compound	system	theory	remark	integrated absorption intensity A gained per cell, as for one IR line of equal height [km/mol]
hydroxylated (101) face of α-cristobalite SiO2 with 4.9 OH nm⁻² present as single silanols	gain peak (mostly the symmetric C-H stretch of CH3 bonded to N) in the infrared difference spectrum (after less before, reacting groups only, field normal to the surface, 20 cm-1 line width) of the step Al-O-H* + Hf(NMe2)4 → Al-O-Hf(NMe2)3* + HNMe2 (earlier: AlMe3 monomer binds at O-H and loses Me as CH4, then H2O replaces the grafted group's Me with OH, releasing CH4 (twice)), cell area 1.6 nm²	r2SCAN+rVV10	not checked against measurements; the product may have lower forms	140
(10-10) surface of GaN with one NH2 group bonded to each outermost gallium and one hydrogen atom to each outermost nitrogen	gain peak (mostly the N-H stretch of hydrogen-bonded NH bonded to Ga and Hf) in the infrared difference spectrum (after less before, reacting groups only, field normal to the surface, 20 cm-1 line width) of the step N-H* + HfCl4 → N-HfCl3* + HCl, cell area 1.0 nm²	r2SCAN+rVV10	not checked against measurements; the product may have lower forms	10
bare molybdenum (110) substrate	gain peak (mostly the antisymmetric deformation of CH3 bonded to three Mo) in the infrared difference spectrum (after less before, reacting groups only, field normal to the surface, 20 cm-1 line width) of the step AlMe3 → AlMe2* + Me*, cell area 1.1 nm²	r2SCAN+rVV10	not checked against measurements; the product may have lower forms	1.5
NH2/NH-terminated β-Si3N4(10-10) (4.5 NH2 nm⁻², 4.5 NH nm⁻²)	gain peak (mostly the antisymmetric N-C stretch of CH3 bonded to N) in the infrared difference spectrum (after less before, reacting groups only, field normal to the surface, 20 cm-1 line width) of the step N-H* + Hf(NMe2)4 → N-Hf(NMe2)3* + HNMe2, cell area 1.3 nm²	r2SCAN+rVV10	not checked against measurements; the product may have lower forms	18
bare Ru(0001)	gain peak (mostly the antisymmetric C-H stretch of CH3 bonded to C; the higher in wavenumber of 2 such) in the infrared difference spectrum (after less before, reacting groups only, field normal to the surface, 20 cm-1 line width) of the step ZnEt2 → ZnEt* + Et*, 1.0 nm² cell	r2SCAN+rVV10	not checked against measurements; the product may have lower forms	3.7